Calculated properties

GFN1-xTB (tight binding) gives AlB5N6 (R3, rhombohedral) (at 4 GPa) a volume of 6.7 Å^3/atom.
LDA gives Al2GaB2N5 (Cm, monoclinic) (+1% uniaxial strain along [001]) (remark: doubtful) a hole effective mass mh* harmonically averaged over directions of 0.812 m0.
PBE gives SnMnAg2S4 (I-42m, tetragonal) a net magnetization of 0.62 μ_B/atom.
PBE gives GaPSe4 (I-4, tetragonal) (-1.2% biaxial strain in the (001) plane) a computed smallest direct gap of 1.856 eV.
PBEsol gives GaInO3 II (+2% biaxial strain in the (0001) plane, other dimensions held) an average nearest-neighbour interatomic distance of 2.017 Å, a shortest In–neighbor distance in the first coordination shell of 2.221 Å and a distance from In to its farthest first-shell neighbor of 2.221 Å.
PBEsol predicts that Sc3GaO6 (R3, rhombohedral) has a volume of 11.1 Å^3/atom.
PBE gives AlGaIn2S6 (P-6m2, hexagonal) a unit cell dimension a of 4.006 Å, a lattice parameter c of 15.47 Å, a calculated density of 4.006 g/cm³, an average nearest-neighbour interatomic distance of 2.463 Å, a shortest In–neighbor distance in the first coordination shell of 2.682 Å and a distance from In to its farthest first-shell neighbor of 2.689 Å.
Experiment gives PtAl (P213) a formation enthalpy of -47.95 kcal/mol (298 K). TPSS gives B20 PtAl (P213) a formation enthalpy of -1.03 eV/atom.